Calculated properties

Formula; Space group; Case; Functional; Remark; Result
the gas-phase dissociative ionization e⁻ + RhBr(CO)3 → RhBr(CO)2⁺ + CO + 2 e⁻; -; -; ωB97M-V//ωB97X-D3(BJ); not checked against measurements; Eth (thermochemical, 0 K) 10.37 eV
zinc-blende GeSi; F-43m; Gd on Si's site, with the pure elements as reservoirs; r²SCAN with HSE06 band edges; "not converged with the cell's size; the guest's 4f shell is frozen; not checked against measurements"; "energy of defect formation with the Fermi level at the gap centre 1.81 eV; thermodynamically stable charge state at EF = E_VBM + Eg/2 -1 e"
NbRh; No. 51; (001) top surface, current in that plane and perpendicular to [010], single crystal with fully diffuse surfaces; PBEsol + a Boltzmann size-effect model; "not checked against measurements; its bulk resistivity comes from a calculation that missed its lab check; the lattice has imaginary phonons at 295 K in one or more functionals"; "resistivity of a 5 nm wide square wire at 295 K 71.6 μΩ·cm; resistivity of a 10 nm wide square wire at 295 K 60.1 μΩ·cm; resistivity of a 20 nm wide square wire at 295 K 54.4 μΩ·cm"
OH-terminated amorphous HfO₂ (6.7 OH nm⁻²); -; "MoCl5 adsorbed on a full inhibitor layer of (dimethylamino)trimethylsilane (bound by SiMe3(NMe2) + H* → SiC3H9* + C2H7N; 2.5 per nm²), less one molecule per cell,, 1.19 nm² cell"; HSE06-D3(BJ)//r²SCAN+rVV10; "not checked against measurements; includes a rearrangement of the surface; one patch of a glass that a learned potential made"; molecular ΔE_ads (negative for binding) -2.61 eV